wurtzite Ga0.75Sc0.25N with Lu on 8.33% of the cation sites, stress-free, one quasi-random Ga32Sc12Lu4N48 cell by r2SCAN+rVV10 → mean Born effective charge of Ga (perpendicular to c) 2.71 e, mean Born effective charge of Ga (along c) 2.80 e, mean Born effective charge of Lu (perpendicular to c) 2.84 e, mean Born effective charge of Lu (along c) 3.20 e, mean Born effective charge of Sc (perpendicular to c) 3.04 e, mean Born effective charge of Sc (along c) 3.34 e
wurtzite GaN with Sc on 50% of the cation sites, (0001) film at +3% biaxial strain, one quasi-random Ga24Sc24N48 cell by r2SCAN+rVV10 → mean Born effective charge of Ga (perpendicular to c) 2.81 e, mean Born effective charge of Ga (along c) 2.97 e, mean Born effective charge of Sc (perpendicular to c) 3.07 e, mean Born effective charge of Sc (along c) 3.53 e, mean Born effective charge of N (perpendicular to c) -2.94 e, mean Born effective charge of N (along c) -3.25 e
wurtzite GaN with Be on 2.08% of the cation sites and O on 2.08% of the anion sites, stress-free, one quasi-random Ga47BeN47O cell by r2SCAN+rVV10 → mean Born effective charge of Ga (perpendicular to c) 2.63 e, mean Born effective charge of Ga (along c) 2.76 e, mean Born effective charge of Be (perpendicular to c) 1.80 e, mean Born effective charge of Be (along c) 2.03 e, mean Born effective charge of N (perpendicular to c) -2.62 e, mean Born effective charge of N (along c) -2.75 e
wurtzite Ga0.75Sc0.25N with Gd on 4.17% of the cation sites, stress-free, one quasi-random Ga34Sc12Gd2N48 cell by r2SCAN+rVV10 → mean Born effective charge of Ga (perpendicular to c) 2.70 e, mean Born effective charge of Ga (along c) 2.78 e, mean Born effective charge of Sc (perpendicular to c) 3.05 e, mean Born effective charge of Sc (along c) 3.33 e, mean Born effective charge of Gd (perpendicular to c) 3.22 e, mean Born effective charge of Gd (along c) 3.48 e
GaN in the wurtzite structure, (0001) film at +1% biaxial strain by r2SCAN+rVV10 → mean Born effective charge of Ga (perpendicular to c) 2.65 e, mean Born effective charge of Ga (along c) 2.77 e, mean Born effective charge of N (perpendicular to c) -2.65 e, mean Born effective charge of N (along c) -2.77 e
tetragonal (P42/nmc) ZrO2 with Ga on 3.12% of the cation sites and Nb on 3.12% of the cation sites, stress-free, one quasi-random Zr30GaNbO64 cell by r2SCAN+rVV10 → mean Born effective charge of Ga 3.35 e, mean Born effective charge of Zr 5.44 e, mean Born effective charge of Nb 6.21 e, mean Born effective charge of O -2.70 e
wurtzite GaN with Zn on 16.7% of the cation sites and Ti on 16.7% of the cation sites, (0001) film at -2% biaxial strain, one quasi-random Ga32Zn8Ti8N48 cell by r2SCAN+rVV10 → mean Born effective charge of Ga (perpendicular to c) 2.72 e, mean Born effective charge of Ga (along c) 2.86 e, mean Born effective charge of Zn (perpendicular to c) 1.87 e, mean Born effective charge of Zn (along c) 2.06 e, mean Born effective charge of Ti (perpendicular to c) 3.63 e, mean Born effective charge of Ti (along c) 3.83 e
wurtzite GaN with Nd on 8.33% of the cation sites, stress-free, one quasi-random Ga44Nd4N48 cell by r2SCAN+rVV10 → mean Born effective charge of Ga (perpendicular to c) 2.67 e, mean Born effective charge of Ga (along c) 2.79 e, mean Born effective charge of Nd (perpendicular to c) 3.45 e, mean Born effective charge of Nd (along c) 3.68 e, mean Born effective charge of N (perpendicular to c) -2.73 e, mean Born effective charge of N (along c) -2.86 e
tetragonal (P42/nmc) Hf0.5Zr0.5O2 with Ga on 3.12% of the cation sites and Ta on 3.12% of the cation sites, stress-free, one quasi-random Hf15Zr15GaTaO64 cell by r2SCAN+rVV10 → mean Born effective charge of Ga 3.32 e, mean Born effective charge of Hf 5.30 e, mean Born effective charge of Zr 5.39 e, mean Born effective charge of Ta 6.28 e, mean Born effective charge of O -2.65 e
B-substituted wurtzite GaN (8.33% cation-site substitution), (0001) film at +2% biaxial strain, one quasi-random Ga44B4N48 cell by r2SCAN+rVV10 → mean Born effective charge of Ga (perpendicular to c) 2.65 e, mean Born effective charge of Ga (along c) 2.78 e, mean Born effective charge of B (perpendicular to c) 2.41 e, mean Born effective charge of B (along c) 2.38 e, mean Born effective charge of N (perpendicular to c) -2.63 e, mean Born effective charge of N (along c) -2.74 e
B-substituted wurtzite Ga0.75Sc0.25N (4.17% cation-site substitution), stress-free, one quasi-random Ga34Sc12B2N48 cell by r2SCAN+rVV10 → mean Born effective charge of Ga (perpendicular to c) 2.68 e, mean Born effective charge of Ga (along c) 2.79 e, mean Born effective charge of Sc (perpendicular to c) 3.04 e, mean Born effective charge of Sc (along c) 3.31 e, mean Born effective charge of B (perpendicular to c) 2.55 e, mean Born effective charge of B (along c) 2.58 e
Ga-doped m-ZrO2 (P21/c), 6.25 cat% Ga, with 1.56% compensating O vacancies, clamped to the polar phase's (001) plane at -2% biaxial strain, in its own lowest orientation, one quasi-random Zr30Ga2O63 cell by r2SCAN+rVV10 → mean Born effective charge of Ga 3.52 e, mean Born effective charge of Zr 5.28 e, mean Born effective charge of O -2.62 e